Computed values

Calculations on a Zn–N defect pair (Zn_Ga–N_O) in monoclinic indium gallium zinc oxide InGaZnO₄ (P2/m, No. 10) (Ga and Zn ordered in rows, charge +3, C1 symmetry, local vibrational mode: the 3rd highest of 3, mostly of atoms other than the defect's N) with DFT (r2SCAN) (remark: may lie within the host's longitudinal optical band) yield a kinetic energy distribution (KED) fraction for the more strongly contributing of 2 O atoms located 1.36 Å from the defect N of 0.43, a KE(O)/KE(mode) for O at 1.36 Å from defect N (lower ratio of 2 such atoms) of 0.42 and a proportion of the vibrational mode's kinetic energy localised on the nitrogen of the defect of 0.07.
Calculations on an O–C defect pair (O_N–C_Si) in β-Si₃N₄ (charge -2, C1 symmetry, local vibrational mode: the 2nd highest of 2 found about its light atoms, in a phonon gap) with DFT (r2SCAN) (remark: may lie within the host's longitudinal optical band) yield a proportion of the vibrational mode's kinetic energy localised on the carbon of the defect of 0.24, a modal KE fraction (N neighbour, 1.46 Å from defect C) of 0.15, a modal KE fraction (N neighbour, 1.47 Å from defect C) of 0.11, a squared amplitude of the normalized mass-weighted eigenvector on a nearby Si atom (larger value of 2 such atoms) of 0.09, a fraction of the mode's kinetic energy on a nearby Si atom (smaller contribution of 2 such atoms) of 0.09 and a fractional contribution to the mode kinetic energy from a N atom in the neighbourhood of the defect of 0.06.
Calculations on Si on Hf's site next to interstitial N in monoclinic HfO2 (P21/c) (charge +1, C1 symmetry, local vibrational mode: the 4th highest of 4, mainly a stretch of O-Si) with DFT (r2SCAN) yield a modal KE fraction (O neighbour, 1.65 Å from defect Si) of 0.51, a proportion of the vibrational mode's kinetic energy localised on the silicon of the defect of 0.28, a modal KE fraction (O neighbour, 1.62 Å from defect Si) of 0.02 and a modal KE fraction (O neighbour, 1.64 Å from defect Si) of 0.02.
Calculations on a H–Ga defect pair (Hᵢ–Ga_Si) in 4H-SiC (P6₃mc, No. 186) (4H polytype, charge 0, C1 symmetry, local vibrational mode: the 2nd highest of 3, a bend or wag of H across its bond to C) with DFT (r2SCAN) yield a proportion of the vibrational mode's kinetic energy localised on the hydrogen of the defect of 0.89, a squared amplitude of the normalized mass-weighted eigenvector on a C atom 1.10 Å from the defect H of 0.09 and a tilt of the defect H atom's oscillation direction away from the c-axis of 49 deg.